[r2SCAN+rVV10] wurtzite-phase Al₀.₆₇Sc₀.₃₃N (0001) layer between two grounded Ti-terminated TiN (111) contacts, 8 cation planes thick, ordered alloy with zigzag chains of the rarer cation, rock-salt TiN strained to fit the film, abrupt single-domain model, at the interface that the polarization points away from (remark: not checked against measurements; the electrode is strained by up to 5.6%): areal density of Sc(film)–Ti(electrode) contacts = 14.5 per nm², closest Sc(film)···Ti(electrode) contact = 2.69 Å, average Sc(film)–Ti(electrode) contact distance = 3.18 Å